First-principles data

| Formula | Space group | Case | Method | Remark | Result |
|---|---|---|---|---|---|
| MoO(NH)(OH)Cl* → Mo(NH)(OH)Cl* + O* on the Mo/N-terminated β-Mo$_{2}$N(001) surface | - | - | harmonic transition-state theory on RPBE//rev-vdW-DF2 | the program warned about an electronic state | log10 of the forward rate constant in s⁻¹ (200 °C) 0.1; log10 of the forward rate constant in s⁻¹ (300 °C) 2.5; log10 of the forward rate constant in s⁻¹ (400 °C) 4.2; log10 of the backward rate constant in s⁻¹ (300 °C, per site at unit coverages) 10.6 |
| β-Ga$_{2}$O$_{3}$ | C2/m, no. 12 | vacant O site, O site with Ga coordination number 3 and average bond distance 1.91 Å, supercell moment 0 μB for charge +2, 1 μB for charge +1, metastable atomic arrangement for charge +2 | DD-r2SCAN | one charge is never the lowest (negative U); from an extrapolated curve; such values missed their lab check | relaxation energy (charge +1, from the geometry of charge +2) 2.21 eV |
| Y-doped m-HfO$_{2}$ (P21/c, 12.5% cation substitution, 3.12% of O sites vacant for charge compensation, dopants filling successive cation planes normal to the polar-phase c axis) | - | supercell of Hf$_{28}$Y$_{4}$O$_{62}$, σ$_{ij}$ = 0 for all components | HSE06 | - | mean static permittivity (at fixed strain) 17.2; lowest principal static permittivity (at fixed strain) 15.1; middle principal static permittivity (at fixed strain) 17.5; highest principal static permittivity (at fixed strain) 19.1 |
| amorphous InGaZnO4 of low density (5.53 g/cm³) | - | O atom (neighbours Ga at 1.83 Å (which has 4 O), Ga at 1.92 Å (4 O), In at 2.06 Å (5 O); 1.38 Å from the defect) at an O vacancy (charge +2; the missing O was bonded to 1 In, 2 Ga and 1 Zn; nearest metals Ga at 2.1 Å, Ga at 2.2 Å, In at 2.5 Å, Zn at 2.8 Å and Ga at 3.7 Å), 1 eV broadening, energy scale calibrated to ZnO's measured peak | r2SCAN with a full core hole | such values missed their lab check; a learned potential made the glass | peak energy of the O K-edge absorption (5th of 5 peaks) 546.8 eV |
| 4H-SiC | P6$_{3}$mc, no. 186 | Si-on-C antisite defect adjacent to F at an interstitial site, 4H polytype, charge -1, on the C site with 4 Si at 1.88 to 1.90 Å, atom: F with 4 Si at 1.86 to 2.23 Å and 5 C at 2.28 to 2.36 Å, part of the defect | HSE06 ΔSCF on r2SCAN geometries | such values missed their lab check, which had only other elements | core-level F 1s binding-energy shift (relative to F on C's site at charge +1) -3.12 eV |
| fragmentation of PdCl into palladium and chlorine atoms in the vapor phase | - | - | ωB97M-V//ωB97X-D3(BJ) | not checked against measurements | bond dissociation energy at 0 K 2.80 eV |
| Rh(111) (clean surface) | - | C atom (bonded to 3 H and C; one of 2 alike) of intact adsorbed acetone, coverage 1.01 × 10¹⁴ cm⁻² | r2SCAN on r2SCAN+rVV10 geometries | - | Bader charge of C (ground state) -0.02 e; Bader charge of C (with the core hole, counting its charge) -1.12 e; adsorbate's gain of Bader electrons with the core hole (which overstates the charge transfer) 0.54 |
| SiF$_{2}$ on mono-H-terminated Si(100)-(2×1), both dimer atoms carrying one H each | - | molecular adsorption, coverage 0.85 nm⁻² | rev-vdW-DF2//r2SCAN+rVV10 | not checked against measurements; at best metastable, as a reacted form is lower in r2SCAN+rVV10 | adsorption energy (negative if bound) -0.27 eV |
| F at the Σ5 (310)[001] symmetric tilt grain boundary in bcc W | - | one solute atom per 0.79 nm² | RPBE | only its sign in r2SCAN was checked against measurements | Rice-Wang change in the work of separation per solute atom (negative if embrittling) (solute left where the cleavage finds it) -4.15 eV |
| surface-bound H atom on Al-terminated Al$_{3}$Ti(110) | - | - | rev-vdW-DF2 | this method missed its lab check | formation energy (against H2(g)) -0.15 eV |
| gas-phase reaction MoCl5 + Si(OH)(OSiH3)3 → Mo(OH)Cl4 + SiCl(OSiH3)3 | - | second reactant: a molecular model of a lone silanol; surface modeled: silica | ωB97X-D3(BJ) | - | Mo-O distance (new bond in the first product) 1.82 Å; Mo-O Mayer bond order (new bond in the first product) 1.14; Hirshfeld charge on the Mo in the first product 0.74 e; Si-Cl distance (new bond in the second product) 2.06 Å; Si-Cl Mayer bond order (new bond in the second product) 1.12; Hirshfeld charge on the Si at the reaction site in the second product 0.57 e |
| gas-phase reaction GeMe3(acac) → GeMe3 + acac | - | acac: acetylacetonato | a collision-limit estimate on ωB97M-V//PBE0-D3(BJ) | not checked against measurements | log10 of an upper bound on the high-pressure rate constant in s⁻¹ (200 °C) -15.9; log10 of an upper bound on the high-pressure rate constant in s⁻¹ (300 °C) -9.6; log10 of an upper bound on the high-pressure rate constant in s⁻¹ (400 °C) -5.2 |
| gaseous OsH⁻ | - | triplet, anion of: osmium monohydride | PBE0-D3(BJ)//ωB97X-D3(BJ) | a ground state's spin is unsure | electronic energy of the quintet relative to the triplet 0.16 eV |
| the fifth transition state in the aqueous cleavage of the Si-O bond of SiF3-OSi(NH2)3 (a cluster model of silicon oxynitride) by water (helped by H3PO4) | - | 3 further explicit waters, etchant at 1 mol/L, associative path; at this point: H transfer | B3LYP-D4/C-PCM | - | Si-O distance (bond to the leaving group) 1.930 Å; magnitude of the imaginary frequency 471 cm-1 |
| polar Pca2₁ HfO$_{2}$ containing Co on 9.38% of cation sites together with compensating O-site vacancies on 4.69% of O sites | - | fully relaxed, single Hf$_{29}$Co$_{3}$O$_{61}$ SQS | r2SCAN+rVV10 | not checked against measurements | mean optical permittivity 4.71 |
| bare Mo(110) | - | C atom (in C3H9Si; bonded to 3 H and Si) of reacted SiMe3Cl (split into C3H9Si (on Mo) and Cl (on Mo)), coverage 0.89 per nm² | PBEsol ΔSCF on r2SCAN+rVV10 geometries | not checked against measurements; other products may be lower | core-level C 1s binding-energy shift (relative to C bonded to 3 H and Si in gaseous SiMe3Cl, after adding the adsorbate-free surface's work function) -1.61 eV |